Computed values

r2SCAN+rVV10 run on AlHMe2 adsorbed on bare NiSi(010), in the setting Pnma, whose b is the shortest axis, coverage 0.89 per nm², intact (remark: partly dissociated, with a bond stretched by over 18%; the thin slab distorts; the surface is metastable, as it has a lower form; at best metastable, as a reacted form is lower in r2SCAN+rVV10) finished: Bader net charge on the adsorbed molecule or its fragments = -0.04 e, adsorption-induced work function change = -0.19 eV
r2SCAN+rVV10 run on SiH4 adsorbed on fluorinated bixbyite Y2O3(111), with 3.1 bridging F per nm², coverage 0.52 per nm², intact finished: Bader net charge on the adsorbed molecule or its fragments = 0.04 e, ΔE_vac on adsorption = 0.41 eV
rev-vdW-DF2 run on MoO2(CH3)Br on Mo(111) finished: net adsorbate charge (Bader partitioning of the electron density) = -2.16 e, ΔΦ_ads at an area of 1.2 nm² per adsorbate = 0.14 eV, highest unscaled harmonic adsorbate frequency ω_max = 2825 cm^-1
rev-vdW-DF2 run on Rh(CH3NC(CH3)NCH2) on the Rh(111) surface finished: net adsorbate charge (Bader partitioning of the electron density) = -0.31 e, ΔΦ_ads at an area of 1.01 nm² per adsorbate = -1.44 eV, highest unscaled harmonic adsorbate frequency ω_max = 3058 cm^-1
r2SCAN+rVV10 run on CHF3/α-cristobalite SiO2(101), surface groups: 2.4 OSiMe3 nm⁻² + 2.4 OH nm⁻², 0.61 intact molecules per nm² (remark: one of several forms of this termination) finished: Bader net charge on the adsorbed molecule or its fragments = -0.03 e, ΔE_vac on adsorption = 0.14 eV
r2SCAN+rVV10 run on benzaldehyde adsorbed on amorphous Si2N2O with 1.7 NH2, 3.4 OH and 3.4 NH per nm², 0.85 intact molecules per nm² (remark: one small patch, and a learned potential made the glass; the surface is metastable, as it has a lower form) finished: Bader net charge on the adsorbed molecule or its fragments = 0.03 e, ΔE_vac on adsorption = -0.43 eV
r2SCAN+rVV10 run on GeCl4 on fluorinated α-Al2O3(0001) with 15.3 bridging F/nm², 0.73 intact molecules per nm² finished: Bader net charge on the adsorbed molecule or its fragments = 0.02 e, ΔE_vac on adsorption = 0.01 eV
rev-vdW-DF2 run on Ru(CH3)Cl3 on Ru(0001) finished: net adsorbate charge (Bader partitioning of the electron density) = -1.02 e, ΔΦ_ads at an area of 1.02 nm² per adsorbate = -0.43 eV, highest unscaled harmonic adsorbate frequency ω_max = 2998 cm^-1